According to RPBE//r2SCAN+rVV10, Cu(111) slab, initially bare, with N surface coverage of 13.7 atoms per square nanometre (simulation cell with a 0.66 nm² cross-section parallel to the surface) (remark: a rebuilt layer, which a real surface needn't reach; r2SCAN+rVV10 missed its lab check on level shifts) has a work function (WF) of 4.75 eV and a Φ(modified) − Φ(unmodified) of 0.08 eV.
At the PBEsol + Kubo-Greenwood level, randomly placed Nb atoms on Al sites in Al3Nb [I4/mmm] (D022 structure, 3.1 per 100 lattice sites, or 4% of the Al sites, atoms at rest, averaged over directions) (remark: not checked against measurements; over 15% unsure, as the sampled cells differ; the true value may be far higher, owing to localization; the host has few or slow carriers, so it may be off severalfold) shows a residual resistivity ρ_0 of 396 μΩ-cm and a ratio of residual resistivity ρ_0 to defect content of 130 μΩ cm per % of sites.
At the ωB97M-V//ωB97X-D3(BJ) level, the gas-phase dissociative ionization e⁻ + SiMe3(OH) → SiMe3 + OH⁺ + 2 e⁻ (remark: not checked against measurements) shows a thermochemical threshold E_th(0 K) of 18.63 eV.
At the PBE0-D4//rev-vdW-DF2 level, solid Y(C5Me5)2(C6H8N) (C6H8N has SMILES Cc1ccc(C)[n-]1) (molecular crystal, space group P21/c, 4 formula units per primitive cell) (remark: the same calculation in rev-vdW-DF2 missed its lab check on differences between like compounds) shows an E_sub (no ZPE or thermal corrections) of 124.4 kJ/mol, an approximate solid-to-gas enthalpy change at 298 K (static energy change − 2RT) of 119.4 kJ/mol and a D4 dispersion correction to the static sublimation energy of 144.2 kJ/mol.
At the LAK on r2SCAN geometries level, an In atom (neighbours O at 2.09, 2.12, 2.13, 2.15 and 2.18 Å; nearest metal Zn at 3.03 Å; 6.41 Å from the defect) at an O vacancy holding one H (charge 0; as H on metal; the missing O was bonded to 1 In and 2 Zn; nearest metals Zn at 1.8 Å, Zn at 2.0 Å, In at 2.1 Å, In at 3.2 Å and Zn at 3.3 Å) in amorphous In-Zn oxide (In:Zn = 1:2) (remark: not checked against measurements; a learned potential made the glass; it may ionize in a larger cell; the isotropic part lacks core polarization; this form is never the stable one in HSE06) shows an isotropic hyperfine constant A_iso of ¹¹⁵In of 124 MHz, a smallest-magnitude eigenvalue of the In-115 hyperfine matrix of 121 MHz, a principal value of A(¹¹⁵In) with the second-largest magnitude of 121 MHz and a largest-magnitude principal value of the ¹¹⁵In hyperfine tensor of 129 MHz.
At the DLPNO-CCSD(T)/CBS//B3LYP-D4 plus ωB97M-V/SMD solvation level, HCl attack on a Si(OH)2F-OSiH3 cluster representing SiO2 with Si–O bond rupture in aqueous medium (3 additional explicit water molecules, 1 M preassociated etchant, alternative associative pathway, not the lowest path found) (remark: this method missed its lab check) shows an effective activation Gibbs energy at 25 °C (maximum rise above the lowest preceding minimum, reactants included) of 89.7 kJ/mol.
At the LDA on r2SCAN+rVV10 geometries level, Er on the Al site at the 180° domain boundary on the (10-10) plane in wurtzite AlN (zigzag IDB* wall, defect charge q = 0, A_wall = 93 Å² per defect) (remark: not checked against measurements) shows an E_b to the domain wall (positive if attractive) of 0.050 eV and an energy difference between the two domains (absolute value) of 0.000 eV.
At the RPBE + defect scattering theory level, Zn on Nb's site in Nb [Im-3m] shows a residual resistivity increase per at.% of defects, dilute limit of 4.30 μΩ cm per at.%.